Computed values

## B2 Nd1 Rh3 in P6/mmm, hexagonal
r²SCAN results
resistivity times mean free path along worst axis: 24.1 ×10⁻¹⁶ Ω m²

## Mn2 Ni1 O6 Tl2 in R-3, rhombohedral
r2SCAN+U+rVV10 results
net magnetic moment: 0.36 μB/atom

## Rh6 Sc5 Sn1 in Immm, orthorhombic
r²SCAN results
wavelength (dip in reflectance): 430 nm
reflectance (dip in reflectance): 32 %

## Ba1 Co1 O7 P2 in P-1, triclinic
r2SCAN+U results
field gradient Vzz (Ba): -6.99 ×10²¹ V/m²
field gradient's asymmetry (Ba): 0.99
quadrupole coupling size (Ba): 39.9 MHz
highest NQR line (Ba): 22.9 MHz
field gradient Vzz (Co): 8.84 ×10²¹ V/m²
field gradient's asymmetry (Co): 0.72

## Al1 K1 P2 Rb2 in Ibam, orthorhombic
r2SCAN+rVV10 results
electrons per atom (filled shells, Rb 4p): 6.0
band centre from the valence band top (filled shells, Rb 4p): -12.21 eV
electrons per atom (filled shells, K 3p): 6.0
band centre from the valence band top (filled shells, K 3p): -14.75 eV
electrons per atom (filled shells, Al 3p): 1.9
electrons per atom (filled shells, P 3p): 4.5

## Cu1 Se3 Th1 Tl1 in Cmcm, orthorhombic
r2SCAN+rVV10 results
calculated least direct gap with spin-orbit coupling: 1.99 eV

## α-LiGaO₂
r²SCAN results
mean Bader basin volume (Li): 3.0 Å³
mean Bader basin volume (Ga): 6.8 Å³
mean Bader basin volume (O): 12.7 Å³

## In2 K4 S5 in P-1, triclinic
r2SCAN+rVV10 results
mean Bader basin volume (K): 22.3 Å³
mean Bader basin volume (In): 18.9 Å³
mean Bader basin volume (S): 37.6 Å³

## Pd3PtCu12 in P4/mmm
r²SCAN results
interband ε2 (0.5 eV): 11
interband ε2 (0.75 eV): 9.7
interband ε2 (1 eV): 18
interband ε2 (1.25 eV): 26
interband ε2 (1.5 eV): 24
interband ε2 (2 eV): 16

## Co4Ni2Pd3 in C2/m
r²SCAN results
states at the Fermi level per eV per atom of its element (Co 3d): 0.72
states at the Fermi level per eV per atom of its element (Ni 3d): 0.80
states at the Fermi level per eV per atom of its element (Pd 4d): 0.36

## N1 Sc3 Sn1 in Cmmm, orthorhombic
r²SCAN results
states at Fermi level with spin-orbit coupling: 0.48 per eV per atom

## Pt1 Ti1 in Cmcm, orthorhombic
r²SCAN results
states at the Fermi level per eV per atom of its element (Ti 3d): 0.28
states at the Fermi level per eV per atom of its element (Pt 5d): 0.085

## Co1 S8 V3 in P6₃mc, hexagonal
r²SCAN results
states at the Fermi level per eV per atom of its element (Co 3d): 0.24
states at the Fermi level per eV per atom of its element (V 3d): 0.87
states at the Fermi level per eV per atom of its element (S 3p): 0.25

## Ni7 Pt1 Si8 in P-1, triclinic
r²SCAN results
elastic constant (C11): 323 GPa
elastic constant (C12): 53.7 GPa
elastic constant (C13): 159 GPa
elastic constant (C22): 333 GPa
elastic constant (C23): 166 GPa
elastic constant (C33): 235 GPa

## PaZrMoO6 in P-31c
r2SCAN+U results
mean electron effective mass: 13.00 m_e

## K2CdZrO4 in P2/m
r²SCAN results
field gradient Vzz (Cd): 12.8 ×10²¹ V/m²
field gradient's asymmetry (Cd): 0.05
field gradient Vzz (Zr): 9.16 ×10²¹ V/m²
field gradient's asymmetry (Zr): 0.50
quadrupole coupling size (Zr): 39.0 MHz
highest NQR line (Zr): 11.2 MHz

## C₇H₁₈N₂O₆ in P2₁, monoclinic
r2SCAN+rVV10 results
mean electron effective mass: 44.00 m_e

## Ca1 Mo2 O8 Tb1 in I-4, tetragonal
r2SCAN+U shifted to the HSE06 gap results
remark: 4f levels left out
calculated onset above band gap: 0.02 eV
onset of direct absorption at 10 per μm: 1.73 eV
direct absorption at 589 nm: 1.2 per μm
efficiency of an ideal solar cell 0.5 μm thick by direct absorption: 17.1 %

## Se2 Zr1 in I4/m, tetragonal
r2SCAN+rVV10 results
field gradient Vzz (Zr): -2.80 ×10²¹ V/m²
field gradient's asymmetry (Zr): 0.99
quadrupole coupling size (Zr): 11.9 MHz
highest NQR line (Zr): 3.16 MHz

## Au4 Sb1 Y1 in F-43m, cubic
r²SCAN results
electrons per atom (filled shells, Y 4d): 1.9
band centre from the Fermi level (filled shells, Y 4d): -3.62 eV
electrons per atom (filled shells, Au 5d): 9.7
band centre from the Fermi level (filled shells, Au 5d): -4.85 eV
electrons per atom (filled shells, Sb 5s): 1.8
band centre from the Fermi level (filled shells, Sb 5s): -9.01 eV

## Cu1 In3 P2 Te2 in P-4m2, tetragonal
r2SCAN+rVV10 results
bulk modulus: 61 GPa

## MnSbO4 in Pbcn
r2SCAN+U results
elastic constant (C44): 97.8 GPa
elastic constant (C55): 44.2 GPa
elastic constant (C66): 96.8 GPa

## Zr8Co2Pd in C2/m
r²SCAN results
plasma frequency: 2.25 eV
rms Fermi velocity: 2.17 ×10⁵ m/s
resistivity times mean free path: 22.9 ×10⁻¹⁶ Ω m²
lowest plasma frequency: 2.06 eV
highest plasma frequency: 2.55 eV
resistivity times mean free path along best axis: 18.7 ×10⁻¹⁶ Ω m²

## CaSn2S4 in Ama2
r2SCAN+SOC results
valence spin splitting: 3 meV
valence spin splitting coefficient α: 0.12 eV Å
conduction spin splitting: 0.00 meV
conduction spin splitting coefficient α: 0.06 eV Å